1. O_i in a-In-Ga-Zn-O (In:Ga:Zn = 2:1:3), at a site where it rests at charge 0 as a peroxide ion, with O bonded to Zn at 2.14 Å, In at 2.27 Å, In at 2.34 Å, and O bonded to Zn at 2.06 Å, Zn at 2.07 Å, Ga at 2.23 Å, Fermi level at the conduction band minimum, against ½O2: DD-PBE0 (remark: a learned potential made the glass; not checked against measurements, and a related check on crystals missed; a single hole may be bound too weakly; one site in one model) defect formation energy, q = -1 0.03 eV
2. Mo(OH)Cl4 adsorbed on Mo(111): optB88-vdW//rev-vdW-DF2 (remark: the same calculation in rev-vdW-DF2 missed its lab check; some starts fell apart, so it may be short-lived) energy of formation from Mo(s), HCl(g), H2O(g) and H2(g) -7.78 eV
3. H_i near the a-HfO2/a-InGaZnO4 interface, on the a-HfO2 side, 3.7 Å from interface 2, bonds: 1 O at charge +1, 2 Hf at charge -1, Fermi level at the valence band maximum of a-InGaZnO4, chemical potential from H2 molecules: HISS (remark: one site in one model; not checked against measurements) formation energy (q = +1) -3.87 eV
4. CCC on Rh(111): optB88-vdW//rev-vdW-DF2 (remark: the same calculation in rev-vdW-DF2 missed its lab check) E_form using CH4 gas and H2 gas as references 5.28 eV
5. PH on Ir(111): rev-vdW-DF2 (remark: this method missed its lab check) E_form using PH3 gas and H2 gas as references -2.30 eV
6. H2_i molecule in a-In-Ga-Zn-O at an In:Ga:Zn atomic ratio of 2:1:2, site-averaged next to voids, Fermi level at Ec, reference state: gaseous H2: r²SCAN (remark: a learned potential made the glass; not checked against measurements) defect formation energy (DFE) for q = 0, H2 in molecular form 0.16 eV
7. adsorbed Al(CH3) on Al/Rh-terminated RhAl(110): r2SCAN+rVV10//rev-vdW-DF2 (remark: the same calculation in rev-vdW-DF2 missed its lab check) reaction energy of formation from solid aluminum, gaseous CH4 and gaseous H2 -1.01 eV
8. Si-terminated C49-TiSi2(021) slab (cell edges a < c < b) with adsorbed CHCCHCHC: r2SCAN+rVV10//rev-vdW-DF2 (remark: the same calculation in rev-vdW-DF2 missed its lab check) E_form using CH4 gas and H2 gas as references 6.27 eV
9. adsorbed AlH3F on Al/Ir-terminated IrAl(110): optB88-vdW//rev-vdW-DF2 (remark: the same calculation in rev-vdW-DF2 missed its lab check) reaction energy of formation from solid aluminum, gaseous HF and gaseous H2 -4.26 eV
10. CH3CNHCH3 on Ni-terminated delta-Ni2Si(100) (axes b < a < c): r2SCAN+rVV10//rev-vdW-DF2 (remark: the same calculation in rev-vdW-DF2 missed its lab check) formation energy E_f with respect to gaseous CH4, NH3 and H2 2.45 eV
11. (CH3)3CNH on the Si-terminated (110) surface of Mo3Si: optB88-vdW//rev-vdW-DF2 (remark: the same calculation in rev-vdW-DF2 missed its lab check) formation energy E_f with respect to gaseous CH4, NH3 and H2 1.46 eV
12. CH3CHI on Cu(111): optB88-vdW//rev-vdW-DF2 (remark: the same calculation in rev-vdW-DF2 missed its lab check) formation energy E_f with respect to gaseous CH4, HI and H2 1.38 eV
13. Sc(cyclo[CCHCHCHCH])CpCl adsorbed on Al/Sc-terminated Al3Sc(111): RPBE//rev-vdW-DF2 (remark: the same calculation in rev-vdW-DF2 missed its lab check) energy of formation from Sc(s), CH4(g), HCl(g) and H2(g) 9.10 eV
14. CH2CNC on the Al-terminated (100) surface of RuAl: RPBE//rev-vdW-DF2 (remark: the same calculation in rev-vdW-DF2 missed its lab check) formation energy E_f with respect to gaseous CH4, NH3 and H2 6.09 eV
15. Cl_i in a-Ga-Zn-O (Ga:Zn = 2:1), at a site where it rests at charge -1 as a chloride ion, with Cl bonded to Zn at 2.22 Å, Fermi level at the conduction band minimum, against ½Cl2: DD-PBE0 (remark: a learned potential made the glass; not checked against measurements; one site in one model) defect formation energy, q = -1 -1.90 eV
16. peroxide center from intrinsic hole trapping (q = +2) in amorphous indium-gallium-zinc oxide with a metal atom ratio of 2:1:1, on atoms within a few Å of an O site at the top of the valence band, originally bonded to Zn at 1.90 Å, Ga at 1.97 Å, In at 2.05 Å, Fermi level at the conduction band minimum, against the perfect film: HISS (remark: a learned potential made the glass; not checked against measurements, and a related check on crystals missed; one site in one model) defect formation energy, q = +2 3.95 eV